Calculated properties

* PtNi2Si3 [R3m], Al-for-Si substitution (site 1 of 3), on 1 of 12 sublattice sites: HSE06 near-Fermi-level density of states (DOS, window half-width ≈ 0.4 eV) 0.313 states/eV per atom
* NiZnAl4 [Fddd], Fe-for-Al substitution, on 1 of 16 sublattice sites: r2SCAN near-Fermi-level density of states (DOS, window half-width ≈ 0.4 eV) 0.340 states/eV per atom, spin polarization around the Fermi energy -7.64 %, total spin moment ms of the cell 3.022 μ_B, max. atomic spin moment ms 3.109 μ_B
* Mg2RuAl [Cmcm]: r2SCAN near-Fermi-level density of states (DOS, window half-width ≈ 0.4 eV) 0.502 states/eV per atom
* WVS2Se2 [P3m1], neutral missing Se atom (site 2 of 4), 36-atom host supercell: r2SCAN near-Fermi-level density of states (DOS, window half-width ≈ 0.4 eV) 0.190 states/eV per atom, spin polarization around the Fermi energy -33.75 %, total spin moment ms of the cell 5.859 μ_B, max. atomic spin moment ms 1.002 μ_B
* CrPd14Ga [P4/mmm]: HSE06 near-Fermi-level density of states (DOS, window half-width ≈ 0.4 eV) 0.582 states/eV per atom, spin polarization around the Fermi energy 48.02 %, max. atomic spin moment ms 3.664 μ_B
* V5RuSi2 [P-4m2]: AM05 near-Fermi-level density of states (DOS, window half-width ≈ 0.4 eV) 0.606 states/eV per atom
* TaGe [P2_13]: LDA near-Fermi-level density of states (DOS, window half-width ≈ 0.4 eV) 0.396 states/eV per atom
* GeSi7 [R-3m], N-for-Ge substitution, in-plane biaxial strain of +0.8%, (0001) orientation (pseudocubic {111}), 1-in-4 substitution: SCAN+rVV10 near-Fermi-level density of states (DOS, window half-width ≈ 0.4 eV) 0.420 states/eV per atom
* Co6AlSi [P4/mmm], neutral missing Co atom (next to 8 Co and 4 Si), 32-atom host supercell: PBEsol near-Fermi-level density of states (DOS, window half-width ≈ 0.4 eV) 1.285 states/eV per atom, spin polarization around the Fermi energy -56.22 %, total spin moment ms of the cell 24.55 μ_B, max. atomic spin moment ms 1.615 μ_B
* Mn5O8 [R-3m], Cl-for-O substitution (3-fold site), on 1 of 16 sublattice sites: r2SCAN (remark: doubtful: the cells may differ in a second way, such as a distortion that only some of them made, so their differences needn't come from the stated change) near-Fermi-level density of states (DOS, window half-width ≈ 0.4 eV) 0.298 states/eV per atom, spin polarization around the Fermi energy 66.49 %, total spin moment ms of the cell 38.99 μ_B
* Hf2Zr2TiN5 [I4mm]: r2SCAN+SOC near-Fermi-level density of states (DOS, window half-width ≈ 0.4 eV) 0.355 states/eV per atom
* TiAgAl2 [P4/mmm], neutral missing Ti atom, 32-atom host supercell: PBEsol near-Fermi-level density of states (DOS, window half-width ≈ 0.4 eV) 0.504 states/eV per atom